{"compound": "hydroxylated rutile SnO2(110), with 4.7 terminal OH and 4.7 bridging OH per nm²", "system": "ordered monolayer of the aminosilane C14H16F17NSi (O-H* + R-SiMe2(NMe2) → O-SiMe2R* + HNMe2, R = 1H,1H,2H,2H-perfluorodecyl), Γ = 3.11 molecules nm⁻², 2/cell", "method": "optB88-vdW on rev-vdW-DF2 geometries", "remark": "not checked against measurements; sensitive to the slab's thickness", "reaction energy per molecule relative to the uncoated surface and gas-phase molecules (negative = favorable) [eV]": -1.41}
{"compound": "bare (110)-oriented NiAl surface", "system": "ordered monolayer of the phosphonic acid C18H39O3P (R-PO(OH)2 → RPO3H* + ½ H2, R = octadecyl), Γ = 4.33 molecules nm⁻², 1/cell", "method": "BEEF-vdW on rev-vdW-DF2 geometries", "remark": "not checked against measurements", "reaction energy per molecule relative to the uncoated surface and gas-phase molecules (negative = favorable) [eV]": -3.28, "bare-surface work function Φ_0 [eV]": 4.93}